{"formula": "gaseous ZnC8H19NO in the saturated vapor over solid Zn2(C6H14NO)2(Et)2 (C6H14NO has SMILES CC([O-])CCN(C)C)", "case": "molecular crystal, space group P-1, 2 formula units per primitive cell", "xc": "r2SCAN+rVV10//rev-vdW-DF2", "remark": "the same calculation in rev-vdW-DF2 missed its lab check on differences between like compounds; melting and decomposition are ignored; the volume may be wrong, to judge by measurements", "mole fraction x at the 1 Torr vapor-pressure temperature": 0.00063}
{"formula": "substitutional Sn on the In site near the amorphous Al2O3/bixbyite In2O3(001) interface", "case": "depth into In2O3 (bixbyite) from interface 1: 6.6 Å", "xc": "r2SCAN", "remark": "one site in one model; shallow levels aren't counted", "charge state stable throughout the bixbyite In2O3 bandgap [e]": 1}
{"formula": "low-density amorphous InGaZnO4 (4.75 g/cm³) with one O atom replaced by N", "case": "Fermi level at Ec, μ referenced to ½E[N2] and ½E[O2]", "xc": "r2SCAN", "remark": "a learned potential made the glass; not checked against measurements, and a related check on crystals missed; a single hole may be bound too weakly", "formation energy standard deviation among defect sites, charge 0 [eV]": 0.18}
{"formula": "gas-phase dissociation TaMeCl2 → TaCl2 + CH3", "xc": "CCSD(T)//ωB97X-D3(BJ)", "remark": "not checked against measurements; a ground state's spin is unsure", "D_0 [eV]": 2.96}
{"formula": "(-111)-oriented monoclinic ZrO2 after surface hydroxylation (4.5 × 10¹⁴ OH/cm² in bridging sites)", "case": "C atom (bonded to 2 C and O) of intact adsorbed hexafluoroacetylacetone (enol), surface concentration Γ = 0.75 nm⁻²", "xc": "HSE06 ΔSCF on r2SCAN+rVV10 geometries", "remark": "its lab check passed, but had no case like this; at best metastable, as a reacted form is lower; a bond of the surface opens", "C 1s XPS peak position on a binding-energy scale zeroed at the adsorbate-free surface's vacuum level and calibrated with one measured line [eV]": 292.09}
{"formula": "LaF3(0001)", "case": "reaction La(C2H5)2* + F* → La vacancy + LaF(C2H5)2(g) at a top La atom (originally bonded to 9 F), surface area of 1.33 nm² per cell", "xc": "ωB97M-V//r2SCAN+rVV10", "remark": "not checked against measurements; a state may be metastable", "E_des(etch product) [eV]": 6.06}
{"formula": "amorphous mixed oxide of indium, gallium and zinc in the atomic proportions 3:1:1", "case": "O atom (bonded to 2 In, 1 Ga and 1 Zn; 3.21 Å from the defect) at an O vacancy holding one H (charge +1; as H on metal; the missing O was bonded to 2 In and 2 Zn; nearest metals Zn at 1.8 Å, In at 2.2 Å, Zn at 2.6 Å, In at 3.1 Å and Ga at 3.1 Å)", "xc": "LAK on r2SCAN geometries", "remark": "such values missed their lab check; a learned potential made the glass", "NQCC C_Q for ¹⁷O [MHz]": 2.72}
{"formula": "polar orthorhombic ZrO2 (space group 29) with cation-site Cr at 6.25% and compensating O vacancies on 1.56% of the O sublattice", "case": "fully relaxed, single Zr30Cr2O63 SQS", "xc": "r2SCAN+rVV10", "remark": "not checked against measurements", "isotropic aggregate bulk modulus, (KV + KR)/2 [GPa]": 202, "VRH shear modulus [GPa]": 100}
{"formula": "4H-SiC", "case": "silver on the carbon site, polytype 4H, site C_h, q = +3, N_def = 1E20 cm^-3, carrier scattering excluded, direction-averaged", "xc": "r2SCAN + T-matrix and Boltzmann transport", "remark": "this method missed its lab check on dopants that give free carriers; the defect's scattering is probably a little low", "suppression of the phonon thermal conductivity at 300 K [%]": 65, "300 K thermal resistivity rise due to defects [m K/kW]": 4.4}
{"formula": "amorphous mixed oxide of indium, gallium and zinc in the atomic proportions 2:1:1", "case": "O atom (bonded to 1 In, 1 Ga and 2 Zn; 2.67 Å from the defect) at an O vacancy (charge +2; the missing O was bonded to 2 In and 1 Ga; nearest metals In at 2.2 Å, Ga at 2.7 Å, Zn at 2.7 Å, In at 2.7 Å and Zn at 3.0 Å)", "xc": "r2SCAN", "remark": "such values missed their lab check; a learned potential made the glass", "NQCC C_Q for ¹⁷O [MHz]": -1.65, "asymmetry ηQ of the quadrupole coupling tensor": 0.48}
{"formula": "CCCHCO* dissociation into CHCC* and CO* on Co(0001)", "xc": "rev-vdW-DF2", "dTS(C–C) of the breaking bond [angstrom]": 1.68, "ν‡ (magnitude of the imaginary frequency, fixed slab) [cm⁻¹]": 228, "net Bader charge of the adsorbate at the transition state [e]": -1.13, "ZPE correction to Ea,fwd [eV]": -0.05}
{"formula": "substitutional sodium on an tantalum site in a-Ru50Ta50", "case": "average over sites", "xc": "PBEsol on r2SCAN geometries", "remark": "not checked against measurements; a learned potential made the glass; only 1 site gave a value; sites were chosen for an easy hop of the host's atom", "jump barrier into an adjacent tantalum vacancy [eV]": 0.23}